intermetallic CaRuSn, (100)-oriented film, ca. 9 Å thick, in the ordered crystal's own setting, outermost Ca sites occupied by Y by r²SCAN → electron work function 3.9 eV
WAl3 in Pmm2, neutral Al vacancy (site 1 of 3), 32-atom cell by optB86b-vdW → density of states within about 0.4 eV of the Fermi energy 0.385 states/eV per atom
monoclinic Hf2S3Te in C2/m, atomically thin sheet, layer count 4 by r2SCAN+D3(BJ) → electron affinity χ 5.0 eV
Ti3S5Te in P31m by r2SCAN+D3(BJ) → calculated energy gap 0.0 eV
Sc2CuGe2 in C2/m, (010) surface, 8.1 Å film by rev-vdW-DF2 → electron work function 4.0 eV
orthorhombic strontium calcium indium nitride (SrCaInN) in Cmcm, (001) surface plane, 4.9 Å thick film by PBEsol → electron work function 2.6 eV
tetragonal intermetallic MgTi2Mo in P4/mmm by WC → density of states within about 0.2 eV of the Fermi energy 1.071 states/eV per atom, Fermi-surface average of vF 2.554 10⁵ m/s
rhombohedral Y2NO in R-3m, (11-20) surface plane, 10.2 Å thick film by SevenNet-0 (machine-learned potential) → surface energy 1.2 J/m2
orthorhombic vanadium tungsten molybdenum silicide (VWMo2Si8) in Cmm2 by PBEsol → frequency of the lowest Γ-point optical mode (negative values denote imaginary frequencies) 122.1 cm^-1
tetragonal strontium rhodium cobalt silicide (Sr2RhCoSi2) in P-4m2, neutral missing strontium atom (v_Sr), periodic cell with 24 atoms by LDA → density of states within about 0.4 eV of the Fermi energy 0.593 states/eV per atom
tetragonal intermetallic Sc2ZrPd in P4/mmm, (110) surface plane, 7.0 Å thick film by r²SCAN → electron work function 3.4 eV
cubic intermetallic LaYRu4 in F-43m, neutral ruthenium on the yttrium site (Ru_Y), periodic cell with 24 atoms by r²SCAN → average nearest-neighbor outward relaxation at the defect site -0.103 Å, maximum host-atom displacement 0.121 Å
Tl2HgSnTe4 in I-42m by r²SCAN → Voigt–Reuss–Hill shear modulus 11.74 GPa, Hill-averaged Young's modulus 30.05 GPa, single-crystal elastic constant C11 33.19 GPa, single-crystal elastic constant C12 17.22 GPa, single-crystal elastic constant C13 13.76 GPa, single-crystal elastic constant C33 50.91 GPa
tetragonal intermetallic SrYGa in P4/nmm, neutral yttrium on the gallium site (Y_Ga), periodic cell with 24 atoms by r²SCAN → density of states within about 0.4 eV of the Fermi energy 0.679 states/eV per atom
monoclinic TaPtSe3Te in Cm, atomically thin sheet, layer count 4 by r2SCAN+SOC → density of states within about 0.2 eV of the Fermi energy 0.555 states/eV per atom
trigonal lithium copper oxide (Li14Cu2O9) in P-3 by HSE12s → magnetization M 0.1 Bohr magnetons per atom
orthorhombic cesium potassium rubidium sulfide (Cs3K2RbS6) in Imm2 by PBEsol → K0 14 GPa
lapieite (CuNiSbS3), (010) surface plane, 11.1 Å thick film by r²SCAN → surface energy 0.7 J/m2
hexagonal titanium phosphide (Ti5P3) in P63/mcm by r2SCAN-L → density of states within about 0.4 eV of the Fermi energy 0.847 states/eV per atom
trigonal intermetallic Ni2AgIn2 in P3m1, (11-20) surface plane, 6.4 Å thick film by HSE06 (remark: doubtful: it includes the strain energy of another functional's geometry) → surface energy 1.1 J/m2
rhombohedral calcium ruthenium copper oxide (Ca2RuCuO6) in R3 by optB88-vdW (remark: doubtful: it includes the strain energy of another functional's geometry) → formation energy per atom -2.0 eV/atom
triclinic Sn3Te2S2 in P-1, antimony-for-tellurium substitution (Sb_Te), 1 out of 10 by r2SCAN+D3(BJ) → density of states within about 0.4 eV of the Fermi energy 0.337 states/eV per atom
AgCu7 in P4/mmm, (110) surface, 7.4 Å film by PET-OMat-S (machine-learned potential) → surface energy 1.4 J/m2
cubic ytterbium platinum antimonide (YbPtSb) in F-43m, (110) surface plane, 6.9 Å thick film by SOGGA → electron work function 3.7 eV